Task: estimate the DFT-r2SCAN result for Ta6Mo (I4/mmm, No. 139) (under 3 GPa pressure).
Answer: volume 17.5 Å³/atom

Task: estimate the DFT-PBEsol result for C3Ge12Si (R3m, No. 160).
Answer: formation energy 0.45 eV/atom

Task: estimate the v2-sregTM result for LaNi (Cmcm, No. 63).
Answer: density of states within about 0.2 eV of the Fermi level 0.873 states/eV per atom and mean Fermi velocity 3.758 10⁵ m/s

Experiment gives MgGeO3 (ilmenite, R-3) at ambient pressure a density of 4.97 g/cm³.
Q: What does DFT-HSE06 give for post-perovskite MgGeO3 (under 8 GPa pressure)?
A: The lattice constant a is 2.773 Å, the lattice constant b is 9.193 Å, the lattice constant c is 6.837 Å, the density is 5.523 g/cm³, the mean distance to the nearest neighbour is 1.907 Å and the shortest distance from O to its first shell of neighbours is 1.873 Å.

Task: estimate the DFT (LDA) result for Sc5Ag4Cd (P4/mmm, No. 123).
Answer: volume 19.0 Å³/atom

Q: What does DFT-PBEsol give for Cu2NiSn (R3m, No. 160)?
A: The theoretical band gap is 0.00 eV.

Task: estimate the PET-OMAD-S (machine-learned potential) result for Cs2K2CdAsP (R-3m) (R-3m order with 100% unlike pairs).
Answer: bulk modulus 15 GPa

Q: What does MACE-MPA-0 (machine-learned potential) give for FeCoSn (P63/mmc, No. 194)?
A: The formation energy is 0.09 eV/atom.

Task: estimate the DFT-HSE06 result for WC-type RuB.
Answer: density of states within about 0.2 eV of the Fermi level 0.189 states/eV per atom and mean Fermi velocity 9.504 10⁵ m/s

Q: What does PET-OMat-S (machine-learned potential) give for BaBe2CdB2O6F2 (P-3, No. 147) (remark: without LO-TO splitting)?
A: The highest zone-center phonon is 1214 cm-1.

Q: What does DFT-r2SCAN give for RbTaBr3 (P63/mmc, No. 194)?
A: The volume is 30.1 Å³/atom.

Q: What does rev-vdW-DF2 give for C2H6Cl5SeTa (Cmc21, No. 36) (under 0.5 GPa pressure)?
A: The hole mass (harmonic mean over directions) is 5.245 m_e.